Simulation summary

We ran r²SCAN on MgHf2Zr3N6 in C2/m, no. 12 and found that its shear modulus is 170 GPa, its Young's modulus is 417 GPa, its Poisson ratio is 0.22, its density is 8.79 g/cm³, its hydrostatic bulk modulus is 250 GPa and its universal anisotropy index is 0.11.
We ran r²SCAN on Hf2Pd2Au in Cmcm, no. 63 and found that its shear modulus is 57.2 GPa, its Young's modulus is 154 GPa, its Poisson ratio is 0.34, its density is 14.2 g/cm³, its hydrostatic bulk modulus is 163 GPa and its universal anisotropy index is 0.37.
When La4GeSe3 in I4/mmm, no. 139 is calculated with r²SCAN+rVV10, the shear modulus is 40.2 GPa, the Young's modulus is 101 GPa, the Poisson ratio is 0.26, the density is 6.24 g/cm³, the hydrostatic bulk modulus is 71.0 GPa and the universal anisotropy index is 1.7.
When Sc3P2Se in P-3m1 is calculated with r²SCAN, the shear modulus is 68.1 GPa, the Young's modulus is 165 GPa, the Poisson ratio is 0.21, the density is 3.95 g/cm³, the hydrostatic bulk modulus is 96.7 GPa and the universal anisotropy index is 0.26.